Simulation summary

Task: estimate the HSE06 hybrid DFT result for rhombohedral Ag1 Al4 Ge2 Y1 (space group #166).
Answer: D(E) averaged from about 0.2 eV below to about 0.2 eV above E_F 0.162 states/eV per atom